Calculated properties

formula & symmetry & system & theory & remark & result \\
\hline
La$_{4}$BiSbO$_{4}$ & P4/nmm, #129 & 2/2 superlattice & MS2 & doubtful: it includes the strain energy of another functional's geometry & E$_{f}$ -2.84 eV atom⁻¹ \\
AlGaAs2 & P3m1 & 2 + 2 superlattice & GGA-PBEsol & - & theoretical bandgap 0.92 eV \\
TiNbCu$_{2}$Al$_{4}$ & P-4m2, #115 & - & PET-OMAD-S (machine-learned potential) & - & mean atomic volume 14.8 Å³/atom \\
Ti$_{6}$BSi$_{2}$ & P-62m, #189 & - & rSCAN & - & DOS within ~0.4 eV of E$_{F}$ 0.640 states/eV per atom \\
Cs$_{2}$Ta$_{2}$Se$_{3}$S$_{3}$ & P3m1, #156 & 1/1 superlattice & GGA-PBE & - & hole conductivity effective mass (directional harmonic mean) 0.935 m₀ \\
Co$_{2}$Pd$_{2}$GeSi$_{3}$ & Pm, #6 & - & SevenNet-0 (machine-learned potential) & - & mean atomic volume 13.7 Å³/atom \\
RuFe$_{2}$ & Fmmm, #69 & - & GGA-PBE & - & magnetization M 1.88 μB/atom \\
BaLaAl4 & P6/mmm & - & PET-OMAD-S (machine-learned potential) & - & VRH shear modulus G 25.00 GPa; polycrystalline Young's modulus (Hill) 62.11 GPa; elastic modulus C$_{11}$ 106.4 GPa; elastic modulus C$_{12}$ 18.80 GPa; elastic modulus C$_{13}$ 33.96 GPa; elastic modulus C$_{33}$ 33.71 GPa \\